At the DD-PBE0 on HSE06 geometries level, Cu on B's site in BN (F-43m) (charge +1, spin 3/2, about Td symmetry, nucleus: Cu with 4 N at 1.80 Å, part of the defect and with the most spin) (remark: transition-metal guests' couplings missed their lab check; the orbital term is left out, and may be large) shows a ⁶³Cu anisotropic hyperfine constant b (A∥ = a + 2b) of 0.00 MHz.
At the RPBE//r²SCAN+rVV10 level, the reaction W(CO)5* → W(CO)4* + CO* (further dissociation; following W(CO)6 → W(CO)5* + CO*; the grafted W is bonded to four Pt of the surface) on bare Pt(111) (1.07 nm² cell) (remark: not checked against measurements; its electronic state is in doubt) shows a forward reaction barrier, E_a,fwd of 0.11 eV and a reverse barrier of 0.17 eV.
According to r²SCAN+rVV10, the reaction Si-O + NH3 → Si-NH2 + H-O of one molecule with one Si-O bond in Y2Si2O7 with an amorphous structure (reacted structure, one 1.64 Å bond chosen as representative, attacked Si (4 O), leaving O (1 Si, 2 Y, at 121° and 128° to the bond)) (remark: a learned potential made the glass; other bonds change too) has a distance between the attacked Si and the leaving O of 4.02 Å, a distance between the attacked Si and the N of the molecule of 1.78 Å, a d(N_molecule–H_transferred) of 5.33 Å and an O(leaving)–H(transferred) distance of 0.97 Å.
According to r²SCAN+rVV10, a bilayer of PtSSe (Se-Pt-S from the bottom) on HfS2 in AbC CbA stacking (sites lettered from the bottom, anions in capitals, strained to a common lattice) (remark: not checked against measurements) has a stacking energy with respect to AbC AcB of 73.93 meV per unit cell, an interlayer gap Δz between the interfacial atomic planes of 3.701 Å and an electrostatic potential jump from the vacuum below to the vacuum above of -604.5 mV.
At the r²SCAN level, an O atom (bonded to 1 Ga and 2 Zn; to 1 Ga and 3 Zn without the defect; 2.78 Å from the defect) at interstitial H (charge -1; as H on metal; nearest metals Zn at 1.6 Å, Ga at 1.7 Å, Ga at 3.1 Å, Zn at 3.2 Å and Zn at 3.4 Å) in amorphous Ga-Zn mixed oxide with a molar Ga-to-Zn ratio of 1:5 (remark: not checked against measurements; a learned potential made the glass; usually not the lowest form at this charge; without the cell's charged background, about 0.2 eV higher per unit of positive charge; with the core hole its sign may differ) shows an O 1s binding energy shift without final-state effects, relative to the O average in the defect-free film of -0.32 eV and an O 1s BE shift (initial state only, same atom, defective minus pristine) of -0.54 eV.
At the r²SCAN level, an O atom (bonded to 1 In, 1 Ga and 1 Zn; 3.67 Å from the defect) at interstitial H (charge +1; as a hydroxyl; nearest metals Zn at 2.3 Å, Zn at 2.5 Å, Ga at 2.7 Å, Ga at 3.0 Å and In at 3.0 Å) in melt-quenched amorphous InGaZnO4 (quench rate 270 K/ps) (remark: not checked against measurements; a learned potential made the glass; without the cell's charged background, about 0.2 eV higher per unit of positive charge; with the core hole its sign may differ) shows an O 1s binding energy shift without final-state effects, relative to the O average in the defect-free film of -0.07 eV and an O 1s BE shift (initial state only, same atom, defective minus pristine) of 0.18 eV.
At the HSE06//r²SCAN+rVV10 level, the removal of one surface atom as Si(g) on initially unpassivated 4H-SiC(11-20) with 0.9 nm⁻² adsorbed O (surface unit cell of 1.07 nm²) (remark: not checked against measurements; a rebuilt layer, which a real surface needn't reach; an upper bound; this coverage is unstable against its neighbours, or a lower structure was missed) shows a ΔE_removal at the most favorable site found, with any ligands drawn from the surface of 7.34 eV.
According to BEEF-vdW on rescaled rev-vdW-DF2 geometries, a single Zr_N substitution in the top atomic plane of the N-terminated (10-11) surface of ε-TaN (Zr shifts off the site during geometry optimization) (remark: the same calculation in rev-vdW-DF2 missed its lab check on pure metals) has a substitution energy of Zr for N, Zr from solid Zr, N returned to gaseous NH3 minus 3/2 H2 of 2.53 eV.
According to HSE06+D3(BJ), an O vacancy near the interface of an amorphous Al2O3 layer on a WSe2 monolayer (at a depth of 4.9 Å in amorphous Al2O3 from interface 2, 3-fold coordinated by Al) (remark: one site in one model; one charge is only metastable; not converged with the cell's size; a lower structure may be missing; this method missed its lab check; includes rebonding) has a configuration-coordinate difference ΔQ between the +2 and +1 charge states of 13.8 amu^½ Å.
According to r²SCAN, an O atom (of a hydroxyl; neighbours Ga at 1.91 Å (which has 4 O), In at 2.29 Å (6 O), In at 2.52 Å (4 O); H at 0.997 Å; 1.0 Å from the defect) at interstitial H (charge -1; as a hydroxyl; nearest metals Ga at 2.3 Å, Ga at 2.3 Å, Ga at 2.7 Å, In at 2.8 Å and In at 2.9 Å) in amorphous InGaZnO_x (In/Ga/Zn molar ratio 2/3/1) (remark: such values missed their lab check; a learned potential made the glass; metals trap two of the electrons, and in HSE06 such forms are almost never as stable as charge +1; the sign means little, as η is near 1) has a C_Q(¹⁷O) of -4.73 MHz and an EFG asymmetry parameter η of 0.96.
According to HSE06, Cu replacing Sn in rutile SnO2 (N↑ − N↓ equivalent to 2 μB at q = -1 and 1 μB at q = -2) (remark: such barriers missed their lab check, and real ones can be far lower) has a classical e⁻ capture barrier (CCD curve crossing, q_initial = -1) of 0.04 eV, an activation barrier for capture of an electron at charge -1, Marcus model of 0.04 eV, an E_b,p (classical, CC diagram, q = -2 before capture) of 0.87 eV and an E_b (Marcus), hole capture, q = -2 of 0.71 eV.
At the B3LYP-D4/C-PCM with no outer waters level, [Sn(C2H7NO)(OH)(H2O)]+ in water (distorted seesaw, singlet, ligand bound by 1 alcohol OH and 1 amine N, protonated at coordinated alcohol O; ligand, in any protonation state: ethanolamine) shows a Sn-N(amino) bond length of 2.334 Å, an interatomic distance between Sn and the ligand's alcohol OH of 2.562 Å, a Sn–O_OH distance of 2.076 Å and a distance between tin and the coordinated water oxygen of 2.545 Å.
According to r²SCAN ΔSCF on r²SCAN+rVV10 geometries, a Hf atom (bonded to 4 Cl, and to O of the surface) of intact adsorbed HfCl4 on low quartz SiO2(10-10) with 7.6 vicinal hydroxyls per nm² (0.76 nm⁻² coverage) (remark: its lab check passed, but had no case like this; its calibration, in a metal, may not carry over; less sure for a transition metal in a compound) has an E_B(Hf 4f7/2) (adsorbate-free surface E_vac = 0, calibrated to one experimental line) of 23.30 eV.
At the r²SCAN+rVV10 level, one He atom in glassy SiO_x at x = 1.5 (Si44O66 structural model) (at rest in the deepest energy well of a single cell, centered 3.1 Å from the closest atom of the undisturbed matrix, with a closest contact of 3.11 Å between He and O) (remark: the glass is a bond-switching model) shows a helium partial charge from Bader analysis of -0.01 e, a maximum atomic displacement of the glass of 0.00 Å and a host strain energy of 0.00 eV.
According to r²SCAN, ZrO2 (Pca21) (polar orthorhombic structure, axes b < c < a, in tension along [010], other stresses relaxed) has a tensile stress (true) at 13.8% extension of 37.4 GPa, a tensile stress (true) at 15% extension of 37.6 GPa, a tensile stress (true) at 16.2% extension of 36.2 GPa and a tensile stress (true) at 17.5% extension of 33.1 GPa.
At the r²SCAN+rVV10 level, the etch step (*N)SiF3 + CF4(g) → *N(CF3) + SiF4(g) (CF4 breaking the last Si-N back bond; once the site has reacted with 2 HF; the site also has a dative bond) on β-Si3N4(0001) with surface densities of 6.0 NH2/nm² and 6.0 NH/nm² (surface unit cell of 1.50 nm²) (remark: the reference surface relaxed to a lower form) shows a zero-point vibrational energy correction to the adsorption energy before reaction of 0.02 eV and a zero-point energy correction to the reaction energy, from separated reactants to separated products of -0.02 eV.
At the LAK on r²SCAN geometries level, an O atom (bonded to 4 Zn; 3.86 Å from the defect) at an O vacancy holding two H (charge +2; as one H on metal and a hydroxyl; the missing O was bonded to 4 Zn; nearest metals Zn at 1.7 Å, Zn at 2.0 Å, Zn at 2.2 Å, Zn at 2.6 Å and In at 3.1 Å) in amorphous In-Zn mixed oxide with a molar In-to-Zn ratio of 1:5 (remark: such values missed their lab check; a learned potential made the glass; includes a lasting rearrangement of the glass; the sign means little, as η is near 1) shows a C_Q(¹⁷O) of -2.01 MHz.
According to r²SCAN+rVV10, the reaction GaCl2* → GaCl* + Cl* (decomposition of an adsorbed fragment; the group's Cl moves to a surface N atom that is two bonds from its site, and its Ga atom bonds to a surface Ga atom that is three or more bonds from its site) at two bonded surface atoms (Ga-H and N-GaCl2) on otherwise clean (10-10)-oriented GaN surface (surface cell area 1.32 nm²) (remark: the surface rearranged as it relaxed) has a formed Cl-N bond length in the final state (FS) of 1.77 Å and a d_Ga-Ga (new bond, final state) of 2.47 Å.
According to r²SCAN, the Mo2N (fcc metal with ordered N in half of its octahedral holes)(001) / fcc Rh(111) junction (from bottom to top, interface supercell of 5:15 surface cells, strain no more than 1.9%, close-packed rows 4° off those of the crystal before) (remark: this method missed its lab check; an idealized interface; it has moments that may be an artifact) has a W_ad (Rh on Mo2N) of 3.51 J/m^2.
According to ωB97M-V//ωB97X-D3(BJ), the gas-phase ligand exchange Pt(CH3)2(cod) + SiH2I2 → Pt(CH3)(cod)I + SiH2ICH3 (cod: 1,5-cyclooctadiene) (remark: not checked against measurements; part of the path wasn't followed, so the barrier may be higher) has an enthalpy change at 298 K from the separated reactants to the singlet activated complex of step 1 of 2 of 86.1 kJ/mol.
At the HSE06 ΔSCF on r²SCAN geometries level, a Zn atom (neighbours O at 1.93, 1.95, 2.00 and 2.02 Å; nearest metal Ga at 3.14 Å) in amorphous InGaZnO_x (In/Ga/Zn molar ratio 3/2/1) (melt-quench model no. 7, without defects) (remark: not checked against measurements; a learned potential made the glass) shows a Zn 2p core-level binding energy shift relative to the Zn average in the defect-free film of 0.33 eV.
At the HSE06 on r²SCAN geometries level, an O atom (bonded to 3 In and 1 Zn; 3.06 Å from the defect) at an O vacancy holding two H (charge +2; as one H on metal and a hydroxyl; the missing O was bonded to 3 In and 1 Zn; nearest metals In at 2.1 Å, In at 2.2 Å, Zn at 2.7 Å, In at 2.7 Å and Zn at 2.9 Å) in amorphous InGaZnO_x (In/Ga/Zn molar ratio 3/1/1) (remark: such values missed their lab check; a learned potential made the glass) shows a C_Q(¹⁷O) of 1.45 MHz.
According to r²SCAN on r²SCAN+rVV10 geometries, the reaction Si-O + H2 → Si-H + H-O of one molecule with one Si-O bond in ZrSiO4 with an amorphous structure (attack at Si with 4 O nearest neighbors, breaking a typical 1.65 Å bond to O, which has 1 Si and 2 Zr neighbors and bond angles of 98° and 139° with that bond) (remark: barely checked against measurements; a learned potential made the glass; probably about 0.2 eV too low, to judge by coupled cluster on molecules; the search is unsure in glasses with a metal; includes the molecule's move from another atom, where it may react more easily; the attacked bond doesn't fully break) has an E_a (from the molecule's lowest state next to the bond) of 2.40 eV.
At the r²SCAN with semicore states level, an O atom (bonded to 2 In and 1 Ga at 1.89 to 2.12 Å) in amorphous In-Ga-Zn oxide (In:Ga:Zn = 10:1:1) (defect-free, quenched sample 7) (remark: such values missed their lab check; a learned potential made the glass) shows a C_Q(¹⁷O) of 4.08 MHz.
According to LDA, tetragonal (P42/nmc) HfO2 with Nd on 6.25% of the cation sites and compensating vacancies on 1.56% of the O sites (clamped to the polar phase's (001) plane at -2% biaxial strain, in its own lowest orientation, one quasi-random Hf30Nd2O63 cell) (remark: the same calculation in r2SCAN+rVV10 missed its lab check; the tetragonal cell is distorted, and is tetragonal only on average) has an energy relative to the polar orthorhombic Pca2_1 film of 19.4 meV per formula unit.
At the harmonic transition-state theory on RPBE//rev-vdW-DF2 level, the SiHCl3* → SiCl3* + H* step on Si-terminated NbSi2(10-12) at a CH3O precoverage of 3.9 nm⁻² (1.53 nm² surface supercell) (remark: the saddle is mainly another motion than the bond's breaking; may be too fast, as any rise to the separated fragments isn't counted) shows a log10 of the unblocked reaction probability per gas-surface encounter at 300 °C (no blocking by the layer) of -11.4.
According to r²SCAN-D4//ωB97X-D3(BJ), SiH2(N(CH3)2)(NH2) + NH3 → SiH(N(CH3)2)(NH2)2 + H2 (gas phase) has a ΔH of reaction at 298 K of -64.3 kJ/mol.
According to r²SCAN+rVV10, the reaction Zr-O + NH3 → Zr-NH2 + H-O of one molecule with one Zr-O bond in Zr2Al2O7 with an amorphous structure (for one 2.17 Å Zr–O linkage taken as typical, its attacked Zr having 7 bonds to O and its outgoing O having 1 to Al and 2 to Zr, at 97° and 107° to the linkage) (remark: barely checked against measurements; a learned potential made the glass; other bonds change too; probably about 0.2 eV too low, to judge by coupled cluster on molecules; the search is unsure in glasses with a metal; includes the molecule's move from another atom, where it may react more easily; the attacked bond doesn't fully break) has an E_a (from the molecule's lowest state next to the bond) of 2.11 eV.
At the RPBE at r²SCAN's lattice level, the H interstitial in zinc-blende ZnS (charge +1, C3v symmetry, local vibrational mode: the 2nd highest of 4 found about its light atoms, a bend or wag of H across its bond to S, 2-fold degenerate) shows a harmonic frequency calculated in the 64-atom host supercell with one k-point of 408 1/cm.
At the harmonic transition-state theory on r²SCAN+rVV10//rev-vdW-DF2 level, CH2C(O)CHC(CH2)O* + O* → CH2C(O)CHC(CH)O* + OH* on Ir(100) (remark: the same calculation in rev-vdW-DF2 missed its lab check on barriers) shows a log10 of the forward rate constant in s⁻¹ at 200 °C, per site at unit coverages of 1.7, a log10 of the forward rate constant in s⁻¹ at 300 °C, per site at unit coverages of 3.6, a log10 of the forward rate constant in s⁻¹ at 400 °C, per site at unit coverages of 5.0 and a 300 °C reverse rate constant per site at unit coverages, log10(k/s⁻¹) of 2.4.
According to HSE06, the Li interstitial in rock-salt PbSe (Fm-3m) (remark: a lower state may be missing; this method missed its lab check) has a most positive stable charge state of 1 e and a lowest charge state that is stable of 0.00 e.
At the HISS level, extra O atom at an interstitial site near the amorphous HfO2/amorphous InGa3Zn2O8 interface (d = 1.1 Å into a-InGa3Zn2O8 (interface 1), coordination 1 Hf + 1 O for charge +2 and 1 Ga + 1 Hf + 1 In for charge -2) (remark: one site in one model; shallow levels aren't counted; includes a wider rearrangement of the stack) shows an energetically favored charge state with the Fermi level at the top of the valence band of amorphous InGa3Zn2O8 of 2 e and a thermodynamically stable charge state for E_F at the a-InGa3Zn2O8 CBM of -2 e.